## VN [P-6m2], vacancy-mediated Cd diffusion, substituting for N, as a complex with a vacant N site
RPBE on r2SCAN geometries results
remark: the same calculation in r2SCAN missed its lab check; a structure wasn't relaxed in its final electronic state; an upper bound
diffusion activation energy at constant vacancy concentration: 2.10 eV